crystal  system  theory  remark  E_a,fwd (from the adjacent pre-TS minimum) [eV]  reverse activation energy relative to the adjacent product-side local minimum [eV]
reaction Ru(dmbd)* + O* → Ru(CH3C(CH)C(CH2)CH3)* + OH* on Ru(10-11)  dmbd: 2,3-dimethylbutadiene  non-spin-polarized r2SCAN+rVV10//rev-vdW-DF2  the same calculation in rev-vdW-DF2 missed its lab check; these minima needn't be the lowest  1.181  0.422
decomposition of surface-bound CH3I to surface-bound CH3 and iodine adatom on Ir(111)  -  non-spin-polarized r2SCAN+rVV10//rev-vdW-DF2 in VASP  the same calculation in rev-vdW-DF2 missed its lab check; these minima needn't be the lowest  0.488  1.990
decomposition of surface-bound CN into carbon and N adatoms on Rh(211)  -  non-spin-polarized r2SCAN+rVV10//rev-vdW-DF2  the same calculation in rev-vdW-DF2 missed its lab check; these minima needn't be the lowest  1.672  0.426